First-principles data

At the r2SCAN with HSE06's shift level, Hf21.6Al19.9O29.2N29.2 glass (remark: a learned potential made the glass) shows a calculated optical band gap (Tauc) of 3.68 eV and a n at 633 nm of 2.257.
According to r2SCAN with HSE06's shift, Si18.7Ti8.6La7.3O65.5 glass (remark: a learned potential made the glass) has a calculated optical band gap (Tauc) of 4.44 eV and a n at 633 nm of 1.831.
At the r2SCAN with HSE06's shift level, GeAsTeS glass (atomic ratio Ge:As:Te:S = 25:5:30:40) (remark: a learned potential made the glass; this method failed a lab check: Tauc gap, between like materials) shows a calculated optical band gap (Tauc) of 1.05 eV.
According to r2SCAN with HSE06's shift, Si20.4La14.9Ca3.9O48.7N12.2 glass (remark: a learned potential made the glass) has a calculated optical band gap (Tauc) of 4.66 eV and a n at 633 nm of 1.892.